combined attack of HF and H3O⁺ on a Si(NH2)3-NHCH3 cluster representing SiCN with Si–N bond rupture in aqueous medium, 3 extra explicit H2O, [preassociated etchant] = 1 M, associative mechanism
functional: ωB97M-V/SMD//B3LYP-D4
remark: this method missed its lab check
electronic energy of the reactant complex relative to the isolated reactants: -128.6 kJ/mol
ΔE_elec of TS1 (Si-O formation) vs. separated reactants: -111.0 kJ/mol
electronic energy of formation of the first intermediate (adduct) from the isolated reactants: -168.2 kJ/mol
electronic energy of the second saddle point (3 H transferred) relative to the separated-reactant asymptote: -145.3 kJ/mol
electronic energy of the adduct intermediate IM2 with respect to the separated reactants: -188.6 kJ/mol
ΔE‡ of TS3 for 2 H transfers, measured from the separated reactants: -170.3 kJ/mol